Computed values

## glassy Zn23.5Si12.3Ge5.3O58.8
r2SCAN+rVV10 results
remark: a learned potential made the glass
mean Born charge (Ge): 3.26 e
mean Born charge (O): -1.80 e
mean Born charge (Si): 3.20 e
mean Born charge (Zn): 2.09 e

## amorphous In49Sn37Ga14 oxide
r2SCAN with HSE06's shift results
remark: a learned potential made the glass
refractive index at 633 nm: 2.095

## melt-quenched amorphous indium zinc oxide (Zn/(In+Zn) = 0.27)
r2SCAN+rVV10 results
remark: a learned potential made the glass; this method failed its lab check; its conductivities tend to be low
Allen-Feldman thermal conductivity at 300 K: 0.786 W/(m K)
thermal diffusivity at 300 K: 0.312 mm²/s

## amorphous Al59La23Ti18 oxide
r2SCAN with HSE06's shift results
remark: a learned potential made the glass
calculated Tauc gap: 4.760 eV
refractive index at 633 nm: 1.892

## melt-quenched amorphous BNH (atomic ratio B:N:H = 46:16:38, 1.966 g/cc)
r2SCAN+rVV10 results
remark: a learned potential made the glass
Cahill-Pohl minimum thermal conductivity at 300 K: 2.0 W/(m K)
Cahill-Pohl minimum thermal conductivity at high temperature: 3.5 W/(m K)
longitudinal speed of sound: 10.2 km/s
transverse speed of sound: 5.79 km/s

## amorphous ZrO2, C on Zr's site, mean over sites
HSE06 hybrid DFT results
remark: this method missed its lab check; a learned potential made the glass; only 1 of 6 sites gave a value
vertical level above valence band (charge -1 to -2): 5.36 eV
vertical level below conduction band (charge -1 to -2): -0.22 eV

## melt-quenched amorphous Si0.86Al0.14Ox
r2SCAN meta-GGA results
remark: a learned potential made the glass
formation energy: -2.923 eV/atom

## a-Zr0.78Nb0.22
r2SCAN meta-GGA results
remark: a learned potential made the glass; this method failed its lab check
total thermal conductivity (100 K): 2.26 W/(m K)
total thermal conductivity (150 K): 3.21 W/(m K)
total thermal conductivity (200 K): 4.14 W/(m K)
total thermal conductivity (250 K): 5.06 W/(m K)
total thermal conductivity (400 K): 7.87 W/(m K)
total thermal conductivity (500 K): 9.76 W/(m K)

## amorphous In3SbTe2
r2SCAN+rVV10 results
remark: a learned potential made the glass
harmonic heat capacity (100 K): 0.178 J/(g K)
harmonic heat capacity (150 K): 0.193 J/(g K)
harmonic heat capacity (200 K): 0.199 J/(g K)
harmonic heat capacity (250 K): 0.202 J/(g K)
harmonic heat capacity (300 K): 0.204 J/(g K)
harmonic heat capacity (400 K): 0.205 J/(g K)

## melt-quenched amorphous aluminum-hafnium-oxygen (25 at.% Al, 12.5 at.% Hf and 62.5 at.% O), P dopant on an Al site, mean of the individual site values
r2SCAN meta-GGA results
remark: the same calculation in HSE06 failed its lab check; a learned potential made the glass
transition level above valence band (+2/+1): 3.56 eV
transition level above valence band (+1/0): 1.77 eV
transition level above valence band (0/-1): 4.16 eV
transition level above valence band (+2/0): 2.66 eV

## amorphous Ge15S40Te29Se16
r2SCAN+rVV10 results
remark: a learned potential made the glass; this method failed its lab check; its conductivities tend to be low
Allen-Feldman thermal conductivity (100 K): 0.125 W/(m K)
Allen-Feldman thermal conductivity (150 K): 0.132 W/(m K)
Allen-Feldman thermal conductivity (200 K): 0.136 W/(m K)
Allen-Feldman thermal conductivity (250 K): 0.138 W/(m K)
Allen-Feldman thermal conductivity (400 K): 0.140 W/(m K)
Allen-Feldman thermal conductivity (500 K): 0.140 W/(m K)

## a-Fe0.82B0.12Co0.06
r2SCAN meta-GGA results
remark: a learned potential made the glass
density: 7.55 g/cm³